First-principles data

Within HSE06, the Ge4VW (1 1 0) surface (space group P4/mmm, tetragonal) (9.3 Å slab) is found to have a computed electronic band gap of 0.0 eV. Within HSE06, the Ga5Mg (0 1 0) surface (space group C2/m, monoclinic) (8.0 Å slab) is found to have a computed electronic band gap of 0.0 eV.